Compound, Space group, Case, Functional, Remark, Result
monoclinic (P21/c) ZrO2 with Te on 3.12% of the cation sites, -, "stress-free, one quasi-random Zr31TeO64 cell", HSE, not checked against measurements, shortest edge of the pseudocubic cell 5.159 Å; middle edge of the pseudocubic cell 5.201 Å; longest edge of the pseudocubic cell 5.336 Å
alpha-GeSe, No. 62, substitutional Sn on the Ge site, HSE, -, "distance from the Sn atom to its nearest neighbour, Se (charge 0) 2.72 Å; displacement of the Sn atom from the lattice site (charge 0) 0.19 Å"